Within r2SCAN+rVV10, orthorhombic Ba₃GeTe₄ in Pmn2₁ is found to have a mean atoms-in-molecules (AIM) basin volume for Ba of 29.7 Å3, a mean atoms-in-molecules (AIM) basin volume for Ge of 27.6 Å3 and a mean atoms-in-molecules (AIM) basin volume for Te of 52.7 Å3.
triclinic C₁₂H₁₁NO₂S in P-1 was studied in r2SCAN + spin-orbit coupling, where its SOC-corrected r2SCAN band gap equals 2.50 eV.
Within r2SCAN, SrCaGaGeN in P21/m is found to have a V_zz(Ge) of -2.68 ×10²¹ V/m², a quadrupole asymmetry parameter for germanium of 0.50, an unsigned quadrupole coupling constant (QCC) of Ge of 12.7 MHz, a position of the highest-frequency peak in the germanium NQR spectrum of 2.08 MHz, a V_zz(N) of -2.22 ×10²¹ V/m² and a quadrupole asymmetry parameter for nitrogen of 0.88.
Within r2SCAN, monoclinic Mo₈TaV₂ in C2/m is found to have an unsigned quadrupole coupling constant (QCC) of V of 0.351 MHz and a position of the highest-frequency peak in the vanadium NQR spectrum of 0.071 MHz.
Within r2SCAN, tetragonal B₄GdIr₄ in P4₂/n is found to have a logarithmic derivative of the magnetic moment with respect to volume of 0.01 and a bulk modulus −V(∂P/∂V) of 247 GPa.
Within r2SCAN+rVV10, monoclinic C₁₄H₁₈N₂O₅Zn in C2/c is found to have a nearest-neighbour H–O distance of 0.99 Å, a nearest-neighbour H–C distance of 1.08 Å, a nearest-neighbour C–O distance of 1.25 Å, a NN C–C separation of 1.39 Å, a nearest-neighbour N–C distance of 1.48 Å and a nearest-neighbour Zn–O distance of 2.02 Å.
hexagonal PPtY in P-6m2 was studied in r2SCAN, where its imaginary part of the interband dielectric function at 0.5 eV equals 14, its imaginary part of the interband dielectric function at 0.75 eV equals 21, its imaginary part of the interband dielectric function at 1 eV equals 12, its imaginary part of the interband dielectric function at 1.25 eV equals 6.1, its imaginary part of the interband dielectric function at 1.5 eV equals 14 and its imaginary part of the interband dielectric function at 2 eV equals 12.
orthorhombic Au₂LaZn in Pnma was studied in r2SCAN, where its mean atoms-in-molecules (AIM) charge on La equals 1.61 e, its mean atoms-in-molecules (AIM) charge on Au equals -0.93 e and its mean atoms-in-molecules (AIM) charge on Zn equals 0.25 e.
Within r2SCAN + spin-orbit coupling, triclinic Cl₅Hg₂Li in P1 is found to have a spin-orbit-induced spin splitting in the valence band of 3 meV, a linear-in-k valence-band spin-splitting parameter of 0.05 eV Å and a CB spin splitting of 0.00 meV.
Within r2SCAN, tetragonal Rh₃RuSc₄ in I4/mmm is found to have a CIELAB lightness L* of 72, a CIELAB a* (+ red, − green) of 7, a colour coordinate b* of 12 and a chroma in the CIE L*a*b* colour space of 14.
La2YScP4 in P2/m was studied in r2SCAN, where its C46 equals 16.0 GPa.
Within r2SCAN+U+rVV10, rhombohedral iron(III) fluoride (FeF₃) in R-3 is found to have a splitting between the top valence band and the next same-spin band of 0.00 eV.